Calculated properties

a-InGaZnO4 model prepared by cooling at 3 K/ps, In atom (bonded to 6 O; 3.90 Å from the defect) at an O vacancy holding one H (charge +1; as H on metal; the missing O was bonded to 1 In, 1 Ga and 2 Zn; nearest metals Zn at 1.7 Å, Zn at 1.8 Å, Ga at 2.1 Å, In at 3.0 Å and Zn at 3.2 Å); r2SCAN meta-GGA (remark: not checked against measurements; a learned potential made the glass; includes a lasting rearrangement of the glass; without the cell's charged background, about 0.2 eV higher per unit of positive charge; with the core hole its sign may differ); In 1s binding energy shift in the initial-state approximation, relative to the In mean in the pristine film: -0.13 eV; In 1s binding energy shift in the initial-state approximation, relative to the same atom without the defect: -0.22 eV